First-principles data

crystal; space group; system; experiment; method; result
scheelite-type CaMoO4; -; -; a = 5.226, c = 11.43 Å (scheelite, 298 K, X-ray diffraction); r2SCAN; "lattice constant a 5.236 Å; lattice constant c 11.39 Å"
Hf4MoC3N2; R-3m; oxygen at the nitrogen position (O(N)), on 1 of 6 sublattice sites; -; r2SCAN; "lattice constant a 3.223 Å; lattice constant c 39.10 Å; mean distance from the doped site to its 6 nearest neighbours 2.377 Å; change in volume per atom 0.245 %"
Cd5Hg2Te7; Cm; -; -; r2SCAN; "lattice constant a 8.042 Å; lattice constant b 4.643 Å; lattice constant c 26.62 Å"
NaSrLaBr6; P3; -; -; HSE06; "lattice constant a 8.082 Å; lattice constant c 4.695 Å"
Sc6Se2S3; C2/m; chlorine at the sulfur position (Cl(S)) (site 2 of 2), on 1 of 9 sublattice sites; -; r2SCAN; "lattice constant a 6.410 Å; lattice constant b 11.14 Å; lattice constant c 6.485 Å; mean distance from the doped site to its 6 nearest neighbours 2.720 Å; change in volume per atom -0.060 %"
Ga2Al4P5Se; Cm; close dopant pair; -; r2SCAN; "lattice constant a 13.57 Å; lattice constant b 7.787 Å; lattice constant c 11.67 Å; shortest distance between the two Se atoms 3.944 Å"
Ga5Al2PAs6; I-4m2; antimony at the arsenic position (Sb(As)) (site 2 of 3), on 1 of 12 sublattice sites; -; r2SCAN; "lattice constant a 4.016 Å; lattice constant c 39.64 Å; mean distance from the doped site to its 4 nearest neighbours 2.583 Å; change in volume per atom 1.781 %"
Ag2In; P-62m; cadmium at the indium position (Cd(In)) (site 1 of 2), 16.7% Cd doping; -; r2SCAN; "lattice constant a 8.093 Å; lattice constant c 2.992 Å; mean distance from the doped site to its 11 nearest neighbours 2.915 Å; change in volume per atom -0.985 %"
Na2MgZrSe4; P2/m; -; -; PBEsol; "lattice constant a 6.768 Å; lattice constant b 3.901 Å; lattice constant c 7.227 Å; density 4.372 g/cm³; mean distance to the nearest neighbour 2.755 Å; β of the conventional cell 108.1 °"
tetragonal spinel ZnV2O4; -; manganese at the vanadium position (Mn(V)), on 1 of 8 sublattice sites; -; PBEsol; "lattice constant a 5.847 Å; lattice constant c 8.374 Å; mean distance from the doped site to its 6 nearest neighbours 2.032 Å; change in volume per atom 0.195 %"
rocksalt AlN; -; palladium at the aluminum position (Pd(Al)), on 1 of 27 sublattice sites; -; r2SCAN; "lattice constant a 4.056 Å; mean distance from the doped site to its 6 nearest neighbours 2.115 Å; change in volume per atom 1.358 %"
Y2C electride; R-3m; -; a = 3.617, c = 17.96 Å (anti-CdCl2 type); r2SCAN; "lattice constant a 3.618 Å; lattice constant c 18.39 Å; density 4.537 g/cm³; mean distance to the nearest neighbour 2.486 Å; shortest distance between two atoms 2.486 Å"